ωB97M-V/C-PCM//B3LYP-D4 run on aqueous cleavage of the Si-H bond of Si(CH3)3-H (a cluster model of hydrogen-rich SiC or SiCO) by HF, direct mechanism with no adduct intermediate, 3 additional explicit waters, etchant concentration 1 mol/L (remark: this method missed its lab check) finished: reactant-complex free energy at 25 °C, referenced to the free reactants = 33.3 kJ mol⁻¹, ΔG(separated reactants → TS) at 25 °C for Si–H rupture accompanied by Si–F formation and 4 H transfers = 141.9 kJ mol⁻¹, product-complex free energy at 25 °C, referenced to the free reactants = -72.2 kJ mol⁻¹
ωB97M-V/SMD//B3LYP-D4 run on breaking of the Si–N bond by two molecules of aqueous HF in a Si(NHSiH3)(NH2)2-NHSiH3 cluster representing silicon nitride, 3 extra explicit H2O, [preassociated etchant] = 1 M, associative mechanism (remark: this method missed its lab check) finished: reactant-complex free energy at 25 °C, referenced to the free reactants = -11.0 kJ mol⁻¹, ΔG‡(TS1) vs. separated reactants (Si–F formation + H transfer, 25 °C) = 5.5 kJ mol⁻¹, free energy of intermediate 1 (adduct) at 25 °C with respect to the separated reactants = -50.3 kJ mol⁻¹, free energy at 25 °C of the second activated complex (2 hydrogen transfers) relative to the sum of the individual reactant free energies = -43.3 kJ mol⁻¹, relative free energy at 25 °C of the adduct formed as the second intermediate, with the sum of the isolated reactants set to zero = -75.0 kJ mol⁻¹, ΔG(TS3, Si–F formation) vs. separated reactants at 25 °C = -45.7 kJ mol⁻¹
LC-ωPBE-D3(BJ)/SMD//B3LYP-D4 run on reaction of aqueous HF with SiH(SiH3)F-H (a cluster model of silicon) that breaks the Si-H bond, 3 added explicit waters, c(etchant) = 1 mol/L, along the associative path (remark: this method missed its lab check) finished: reactant-complex free energy at 25 °C, referenced to the free reactants = 26.9 kJ mol⁻¹, Gibbs energy of the addition intermediate at 25 °C measured from the isolated reactants = 31.6 kJ mol⁻¹, relative Gibbs energy of TS2 (Si-H cleavage and H transfer, 25 °C, separated reactants = 0) = 61.6 kJ mol⁻¹, product-complex free energy at 25 °C, referenced to the free reactants = -59.0 kJ mol⁻¹
PBE0-D3(BJ)/SMD//B3LYP-D4 run on Si(CH3)2F-OSiH3 + H2O reaction (aqueous, H3PO4-assisted, Si-O cleavage, low-k OSG cluster model), 3 added explicit waters, c(etchant) = 1 mol/L, along the associative path (remark: this method missed its lab check) finished: reactant-complex free energy at 25 °C, referenced to the free reactants = 25.5 kJ mol⁻¹, Gibbs free energy change at 25 °C from the separated reactants to transition state 1 (Si-O bond-forming step) = 69.1 kJ mol⁻¹, Gibbs energy of the addition intermediate at 25 °C measured from the isolated reactants = 65.3 kJ mol⁻¹, free energy at 25 °C of the transition state TS2 for Si–O cleavage with 2-fold H transfer relative to the reactants at infinite separation = 86.0 kJ mol⁻¹, product-complex free energy at 25 °C, referenced to the free reactants = 31.0 kJ mol⁻¹
ωB97M-V/SMD//B3LYP-D4 run on aq. ClO⁻ oxidation of Si(SiH3)3-SiH3 (Si-Si bond, Si cluster model), with 3 extra water molecules treated explicitly, 1 mol L⁻¹ etchant, oxidation via a multistep mechanism (remark: this method missed its lab check) finished: reactant-complex free energy at 25 °C, referenced to the free reactants = 39.4 kJ mol⁻¹, G_rel (intermediate, scissile bond intact, 25 °C, zero at separated reactants) = 40.9 kJ mol⁻¹, Gibbs energy of the second transition state relative to the separated reactants (Si-O forms, Si-Si breaks and O-Cl breaks, 25 °C) = 53.7 kJ/mol, product-complex free energy at 25 °C, referenced to the free reactants = -436.2 kJ mol⁻¹
ωB97M-V/C-PCM//B3LYP-D4 run on neutral Al–P bond hydrolysis in Al(OH)2(H2O)–PH2 (AlP cluster model) in water, neat H₂O, hydrolytic route, 3 added explicit H₂O (remark: this method missed its lab check; includes the metal's uptake of water; the metal may hold too few waters) finished: reactant-complex free energy at 25 °C, referenced to the free reactants = -25.2 kJ mol⁻¹, transition-state Gibbs energy measured from the separated reactants, for breaking of the Al-P bond and transfer of H, 25 °C = 30.2 kJ mol⁻¹, product-complex free energy at 25 °C, referenced to the free reactants = -96.1 kJ mol⁻¹
PBE0-D3(BJ)/SMD//B3LYP-D4 run on aqueous oxidation of the Si-Ge bond of Si(OH)-Ge at a corner of a ten-atom cage cut from silicon and capped with H, as on a (111) face, with Si elsewhere (a cluster model of SiGe) by peracetic acid, with 3 extra water molecules treated explicitly, 1 mol L⁻¹ etchant, oxidation via a multistep mechanism (remark: this method missed its lab check) finished: reactant-complex free energy at 25 °C, referenced to the free reactants = 12.2 kJ mol⁻¹, ΔG‡(TS1) vs. separated reactants (Si–O formation + H transfer, 25 °C) = 71.6 kJ mol⁻¹, Gibbs energy of the addition intermediate at 25 °C measured from the isolated reactants = 67.7 kJ mol⁻¹, Gibbs free energy change from the free reactants to the second transition state (Ge–O bond forms as the Si–Ge and O–O bonds break) at 25 °C = 80.4 kJ mol⁻¹, product-complex free energy at 25 °C, referenced to the free reactants = -401.5 kJ mol⁻¹
LC-ωPBE-D3(BJ)/SMD//B3LYP-D4 run on reaction of the F⁻ anion with MoO2(OH)–OMoO2OH (model compound for MoO3) that cleaves the Mo–O linkage in water, no extra explicit H2O, [etchant] = 1 M, pathway where the new group coordinates to the metal first (remark: this method missed its lab check; includes the metal's uptake of water; the metal may hold too few waters; with so few waters the separated reactants lie too high, so the etchant seems too reactive; forms with a further bridge, which can be much lower, were left out) finished: reactant-complex free energy at 25 °C, referenced to the free reactants = -80.6 kJ mol⁻¹, ΔG‡(TS1) vs. separated reactants (Mo–F formation + H transfer, 25 °C) = -66.4 kJ mol⁻¹, ΔG of the intermediate vs. separated reactants (bond intact, new ligand other than H2O on the metal, 25 °C) = -94.5 kJ mol⁻¹, product-complex free energy at 25 °C, referenced to the free reactants = -85.8 kJ mol⁻¹